Computed values

r2SCAN run on underdense amorphous InGaZnO4 of density 4.75 g/cm³, Ga atom (bonded to 4 O; 2.44 Å from the defect) at an O vacancy holding two H (charge +2; as one H on metal and a hydroxyl; the missing O was bonded to 2 In and 1 Ga; nearest metals Ga at 1.7 Å, In at 2.0 Å, In at 2.4 Å, Ga at 3.3 Å and Zn at 3.8 Å) (remark: such values missed their lab check; a learned potential made the glass) finished: NQCC C_Q for Ga-71 = 21.2 MHz, electric field gradient asymmetry parameter = 0.52